First-principles data

β-SiC, gold replacing silicon (Au_Si), N↑ − N↓ equivalent to 2 μB at q = -1 and 1 μB at q = -2 by HISS (remark: the spin is unsure; such values missed their lab check) → luminescence band width at 0 K for capture of a hole by the defect with charge -2 0.31 eV